{"formula": "HfNi₁₀ZnAl₈", "sg": "#87", "xc": "r²SCAN", "magnetic moment [μB/atom]": 0.00}
{"formula": "Pr₂NiSb₂", "sg": "#122", "xc": "r2SCAN+rVV10", "remark": "4f moments left out", "magnetic moment [μB/atom]": 0.00}
{"formula": "Ta3Ru8Al3Sn2", "sg": "P4/mmm", "xc": "r2SCAN+rVV10", "magnetic moment [μB/atom]": 0.00}
{"formula": "CuPd₆PtS₈", "sg": "#81", "xc": "r²SCAN", "magnetic moment [μB/atom]": 0.00}
{"formula": "NaZr₆Co₃NiSiAs₆", "sg": "#156", "xc": "r²SCAN", "magnetic moment [μB/atom]": 0.00}
{"formula": "Sb₇Te", "sg": "#160", "xc": "r2SCAN+D4", "magnetic moment [μB/atom]": 0.00}
{"formula": "α-lithium nitridoborate", "xc": "r²SCAN", "magnetic moment [μB/atom]": 0.00}
{"formula": "Zr₄WMoC₂N₂", "sg": "#51", "xc": "r²SCAN", "magnetic moment [μB/atom]": 0.00}
{"formula": "BaNbF₇", "sg": "#205", "xc": "r²SCAN", "magnetic moment [μB/atom]": 0.00}
{"formula": "ScNi₄Ge", "sg": "#66", "xc": "r²SCAN", "magnetic moment [μB/atom]": 0.00}
{"formula": "Y2GaIrW2O12", "sg": "Pc", "xc": "r²SCAN", "magnetic moment [μB/atom]": 0.00}
{"formula": "TiCo₆Ge₆", "sg": "#191", "xc": "r²SCAN", "remark": "the magnetic order is undecided", "magnetic moment [μB/atom]": 0.07}
{"formula": "PdTi₁₁O₂₄", "sg": "#47", "xc": "r2SCAN+U", "magnetic moment [μB/atom]": 0.00}
{"formula": "NaCl-type praseodymium mononitride", "xc": "r²SCAN", "remark": "4f moments left out", "magnetic moment [μB/atom]": 0.00}
{"formula": "Rb₂LiAlAs₂", "sg": "#64", "xc": "HSE06+D3", "magnetic moment [μB/atom]": 0.00}
{"formula": "B2S3", "sg": "C2/m", "xc": "optB86b-vdW", "magnetic moment [μB/atom]": 0.00}
{"formula": "Cs₃VMo₂(SO₄)₆", "sg": "#147", "xc": "PBE0", "remark": "the magnetic order is undecided", "magnetic moment [μB/atom]": 0.22}
{"formula": "GeO(SO4)", "sg": "C2/c", "xc": "r²SCAN", "magnetic moment [μB/atom]": 0.00}
{"formula": "Pt₁₄Te₂₅", "sg": "#143", "xc": "r2SCAN+rVV10", "magnetic moment [μB/atom]": 0.00}
{"formula": "YNiSi", "sg": "#194", "xc": "r²SCAN", "magnetic moment [μB/atom]": 0.00}
{"formula": "copper gallium telluride", "sg": "#33", "xc": "r2SCAN+rVV10", "magnetic moment [μB/atom]": 0.00}
{"formula": "Lu₇MgAl₇SiO₂₄", "sg": "#1", "xc": "r²SCAN", "magnetic moment [μB/atom]": 0.00}
{"formula": "MgCo₁₀Zn₄Si₅", "sg": "#123", "xc": "r²SCAN", "magnetic moment [μB/atom]": 0.00}
{"formula": "CsTh₂Te₂S", "sg": "#164", "xc": "r²SCAN", "magnetic moment [μB/atom]": 0.00}